First-principles data

low-density amorphous structure of InGaZnO4 at 4.75 grams per cubic centimetre, Ga atom (neighbours O at 1.76, 1.77 and 1.80 Å; nearest metal Ga at 3.07 Å; 2.54 Å from the defect) at an O vacancy (charge +2; the missing O was bonded to 1 In, 1 Ga and 1 Zn; nearest metals Zn at 1.9 Å, In at 2.2 Å, Ga at 2.5 Å, Ga at 3.2 Å and Ga at 3.3 Å) / HSE06 ΔSCF on r2SCAN geometries (remark: not checked against measurements; a learned potential made the glass; without the cell's charged background, about 0.2 eV higher per unit of positive charge) / ΔEB(Ga 2p) with respect to the pristine-film Ga average 1.05 eV